{"compound": "titanium manganese selenide TiMn2Se6", "space_group": "P-3m1", "system": "external pressure of 1 GPa", "method": "rev-vdW-DF2", "electronic density of states near the Fermi level (within about 0.2 eV) [states/eV per atom]": 0.503, "spin polarization near the Fermi level [%]": -29.29, "max. atomic spin moment ms [μ_B]": 2.768}
{"compound": "Mg3La3Pt2Ni", "space_group": "P-62m", "method": "PBEsol", "electronic density of states near the Fermi level (within about 0.2 eV) [states/eV per atom]": 0.753}